Simulation summary

According to DFT (PBEsol), the band of the bend of CH bonded to two C and Ru (mixed with the C-C stretch of CH bonded to two C and Ru; the 4th highest in wavenumber of 6 such; 2 modes per cell) at the reacting site before the step O-Ru(C5H5)(CO)2* + H2O → O-Ru(OH)(CO)2* + CpH (earlier: RuCpEt(CO)2 binds at O-H and loses Et as C2H6) on (101)-oriented alpha-cristobalite SiO2 with 4.9 Q3 Si-OH surface sites per nm² (slab model with a cell area of 1.6 nm²) (remark: such values missed their lab check in r2SCAN+rVV10) has a mean harmonic wavenumber weighted by IR intensity of 998 cm⁻¹.
At the ωB97M-V on a saddle from the learned potential OrbMol-v2 level, gas-phase silyl group transfer between RuCl4 and Si2Cl6 producing Ru(SiCl3)Cl3 and SiCl4 (remark: not checked against measurements; DFT didn't confirm this saddle; a ground state's spin is unsure) shows an Eel(TS) − ΣE_el(isolated reactants) for the singlet path of 106.8 kJ/mol.
At the rev-vdW-DF2 level, Mo_3 cluster on the clean m-ZrO2(-111) surface (best structure from the search, no reaction with the substrate) (remark: the same calculation in r2SCAN+rVV10 missed its lab check; a much lower form may have been missed; the flat form isn't level) shows a formation energy per metal atom (reference: bulk metal) of 2.76 eV and an average binding energy per atom of the supported cluster, free-atom reference (positive = bound) of 3.99 eV.
At the DD-PBE0 on r²SCAN+rVV10 geometries level, BaZrO3 perovskite (2 N_O + 1 O vacancy per 8 f.u.) (lowest-energy configuration found, zero stress, space group Pm) (remark: not checked against measurements) shows a theoretical band gap of 3.49 eV.
At the r²SCAN+rVV10 level, a free-standing (010) film of 10 cation layers cut from β (C2/m) Ga2O3 (indexed on a 12.2 × 3.0 × 5.8 Å cell, with 2 × (3 O replaced by 2 N) on each face per 69 Å² cell) (remark: not checked against measurements; it may have no barrier to the lower form; only metastable) shows a cation layer 1–2 spacing (numbering from the higher-E_vac side) of 1.355 angstrom, a cation layer 2–3 spacing (numbering from the higher-E_vac side) of 1.774 angstrom, a cation layer 3–4 spacing (numbering from the higher-E_vac side) of 1.414 angstrom, a cation layer 4–5 spacing (numbering from the higher-E_vac side) of 1.584 angstrom, a cation layer 5–6 spacing (numbering from the higher-E_vac side) of 1.481 angstrom and a cation layer 6–7 spacing (numbering from the higher-E_vac side) of 1.573 angstrom.
At the HSE06 on r²SCAN geometries level, a Ga atom (bonded to 4 O; 3.76 Å from the defect) at interstitial H (charge -1; as a hydroxyl; nearest metals Zn at 2.4 Å, Zn at 2.5 Å, Zn at 2.5 Å, Ga at 2.5 Å and Zn at 2.9 Å) in amorphous mixed oxide of indium, gallium and zinc in the atomic proportions 1:1:2 (remark: such values missed their lab check; a learned potential made the glass; it may ionize in a larger cell; metals trap two of the electrons, and in HSE06 such forms are almost never as stable as charge +1) shows a C_Q(⁷¹Ga) of -10.5 MHz.
According to ωB97M-V/SMD//B3LYP-D4, Si-Br cleavage in Si(SiH3)3-Br by F⁻ (halogen-etched Si cluster model, aqueous) (cluster-continuum, 1 added explicit waters, etchant at 1 M, addition–elimination via an adduct) (remark: this method missed its lab check; no saddle was found, so a constrained structure stands in for it; with so few waters the separated reactants lie too high, so the etchant seems too reactive) has a G(TS2) − G(separated reactants) for the Si–Br bond-breaking step at 25 °C of -78.8 kJ/mol.
At the HSE06 on r²SCAN geometries level, an O atom (of a hydroxyl; neighbours Zn at 1.94 Å (which has 4 O), Zn at 2.01 Å (4 O), Zn at 2.10 Å (4 O); H at 0.994 Å; 0.99 Å from the defect) at interstitial H (charge +1; as a hydroxyl; nearest metals Zn at 2.5 Å, Ga at 2.5 Å, Zn at 2.5 Å, Zn at 2.6 Å and Zn at 2.7 Å) in amorphous Ga-Zn-O with Ga:Zn = 1:5 (remark: such values missed their lab check; a learned potential made the glass) shows a nuclear quadrupole coupling constant C_Q of ¹⁷O of -4.44 MHz and an EFG tensor asymmetry of 0.81.
At the r2SCAN meta-GGA level, an O atom (bonded to 4 Ga; to 3 Ga without the defect; 3.85 Å from the defect) at an O vacancy (charge +2; the missing O was bonded to 2 Ga and 1 Zn; nearest metals Ga at 1.6 Å, Ga at 2.4 Å, Zn at 2.8 Å, Ga at 3.4 Å and Ga at 3.6 Å) in amorphous Ga-Zn-O with Ga:Zn = 5:1 (remark: not checked against measurements; a learned potential made the glass; without the cell's charged background, about 0.2 eV higher per unit of positive charge; with the core hole its sign may differ) shows an initial-state oxygen 1s core-electron binding energy minus its mean value in the film without defects of 0.12 eV and an O 1s binding energy shift in the initial-state approximation, relative to the same atom without the defect of 0.19 eV.
According to transition-state theory with Eckart tunneling on ωB97M-V//ωB97X-D3(BJ), the gas-phase protolysis NiCl2 + HI → NiClI + HCl (remark: this method missed its lab check on rates; overstated, as the saddle lies below the reactants) has a log10 of the per-collision reaction probability at 100 °C in the high-pressure limit of -0.4, a log10 of the per-collision reaction probability at 200 °C in the high-pressure limit of -0.7, a log10 of the per-collision reaction probability at 300 °C in the high-pressure limit of -0.9 and a log10 of the per-collision reaction probability at 400 °C in the high-pressure limit of -1.0.
At the r²SCAN on HSE06 geometries level, a boron substitutional on silicon adjacent to a magnesium substitutional on silicon in 4H-SiC (4H polytype, charge -1, spin 1, on the quasi-cubic site of Si and the quasi-cubic site of Si, about C1 symmetry, nucleus: B with 4 C at 1.67 to 1.78 Å, part of the defect, 1.67 Å from the atom with the most spin) (remark: the ground state is unsure) shows a Voronoi atomic spin population ρ of -0.005 electrons.
At the r²SCAN ΔSCF on r²SCAN+rVV10 geometries level, a C atom (in a molecule with no bond to the surface; bonded to 3 H and N; one of 6 alike) of intact adsorbed SiH(NMe2)3 on hydroxylated alpha-phase Al2O3 (0001) with 15.3 × 10¹⁴ bridging OH groups per cm² (coverage = 0.73/nm2) (remark: its lab check passed, but had no case like this) shows a C 1s BE (vs. E_vac of the adsorbate-free surface, one-point calibration to experiment) of 289.74 eV.